First-principles data

[PBE0-D3(BJ)] gas-phase reaction XeF2 → XeF + F: Xe-F bond length to the leaving ligand in the reactant = 1.975 Å, total bond order to the leaving ligand (Wiberg-Mayer analysis) = 0.47, relaxed force constant of the cleaved bond, before cleavage = 301 N/m, q_Bader(LG), reactant (LG = leaving group) = -0.62 e, ΔE_elec for dissociation into unrelaxed fragments = 277 kJ/mol